DFT results

| Crystal | Symmetry | System | Method | Remark | ion-clamped dielectric constant (E$_{g}$ increased to the HSE06 value) | Static dielectric constant ε$_{0}$ with a scissor correction to the HSE06 gap |
|---|---|---|---|---|---|---|
| Sr$_{2}$OBr$_{2}$ | No. 72 | carriers: electrons | PBEsol, with the gap widened to HSE06's | - | 3.1 | 10.3 |
| Rb$_{2}$MgSnO$_{4}$ | No. 10 | carriers: electrons | PBEsol, with the gap widened to HSE06's | - | 3.3 | 11.5 |
| AuCl | No. 138 | carriers: holes | PBEsol, with the gap widened to HSE06's | - | 4.9 | 5.6 |
| ZnTe | - | carriers: holes | PBEsol, with the gap widened to HSE06's | - | 7.5 | 10.2 |
| KSmTe$_{2}$ | No. 166 | carriers: both | PBEsol, with the gap widened to HSE06's | 4f levels left out | 6.4 | 16.8 |
| Na$_{2}$CdSiO$_{4}$ | No. 121 | - | PBEsol, with the gap widened to HSE06's | - | 2.7 | 5.7 |
| RbInO2 | R-3m | carriers: electrons | PBEsol, with the gap widened to HSE06's | - | 3.7 | 11.1 |
| MgZn$_{5}$O$_{6}$ | No. 8 | carriers: electrons | PBEsol, with the gap widened to HSE06's | - | 3.8 | 8.4 |
| YHSe | P-6m2 | carriers: holes | PBEsol, with the gap widened to HSE06's | - | 7.9 | 13.9 |
| CaZn2AsP | P3m1 | carriers: holes | PBEsol, with the gap widened to HSE06's | - | 10.6 | 20.0 |
| NaZnP | F-43m | carriers: holes | PBEsol, with the gap widened to HSE06's | - | 8.8 | 14.9 |
| stibnite Sb2S3 | Pnma | carriers: electrons | PBEsol, with the gap widened to HSE06's | - | 11.0 | 66.2 |